Calculated properties

With HSE06 ΔSCF on r²SCAN+rVV10 geometries, we obtain for a surface Hf atom (bonded to 6 O, and to O of the adsorbate; 1.5 Å below the adsorbate-free surface's top heavy atom; one of 2 alike) beside intact adsorbed Hf(OtBu)4 on hydroxylated m-HfO2(-111) slab with 2.3 singly coordinated and 2.3 bridge-bonded OH groups per nm² of surface (coverage 0.57 per nm²) (remark: its lab check passed, but had no case like this; less sure for a transition metal in a compound) a Hf 4f7/2 binding energy shift relative to the substrate peak of 0.01 eV.